[r2SCAN meta-GGA] Sc3BN4 (space group No. 36): lowest optical-branch frequency at the BZ center (negative for an imaginary mode) = -377.0 cm-1, average ε∞ = 7.137, n∞ (orientational average) = 2.671